At the CHGNet 0.3.0 (machine-learned potential) level, SnGe₂Se₂Te [P3m1] (+1.5% strain along [112̄0], no Poisson relaxation) shows an energy difference ΔE with respect to the unstrained lattice of -14.26 meV atom⁻¹ and a uniaxial stress (tension positive) of 0.104 GPa. At the PET-MAD-S 1.6 (machine-learned potential) level, PtPdSi₂ [Cc] shows a volume of 14.9 Å³/atom. According to DFT (PBE), ordered Hf₀.₂₅Zr₀.₂₅Ti₀.₅O₂ [Cmm2] has a formation energy per atom of -3.19 eV atom⁻¹. According to MACE-MPA-0+D3(BJ) (machine-learned potential), Ga₃ScO₆ [R32] has a formation energy per atom of -2.47 eV atom⁻¹. At the DFT (PBE) level, Ti₂MoPt [Fm3̄m] (remark: doubtful) shows a density of states within about 0.2 eV of the Fermi energy of 0.364 states/eV per atom. At the GFN1-xTB (tight binding) level, GeSi₂N₄ [Imma] (+2.4% strain along [100], no Poisson relaxation) shows a calculated energy gap of 1.11 eV. According to EAM (force field), W₃Ta₅ [P2/m] (strained +3% in shear between [001] and [010]) has an energy difference ΔE with respect to the unstrained lattice of 4.206 meV atom⁻¹ and a τ_shear of 2.619 GPa. At the GFN1-xTB (tight binding) level, WS₂ [P6₃/mmc] ((0001)-plane biaxial strain: +2%) shows a softest optical mode frequency at q = 0 (negative if unstable) of 22.30 cm⁻¹. At the GLLB-SC level, ordered InSe₀.₂₅S₀.₇₅ [P3̄m1] shows a calculated lowest direct band-gap energy E_dir of 1.586 eV. Measurements on GaN (P63mc) find a band gap of 3.4 eV (wurtzite, at Γ). At the PBE0@PBE level, wurtzite GaN shows a calculated lowest direct band-gap energy E_dir of 3.607 eV. According to DFT (PBEsol), InAlO3 [R3c] (-0.5% biaxial strain in the (11-20) plane) has a calculated lowest direct band-gap energy E_dir of 2.409 eV. According to DFT (PBEsol), Pb2HfZrO6 [P4/mmm] has a softest optical mode frequency at q = 0 (negative if unstable) of -123.5 cm⁻¹.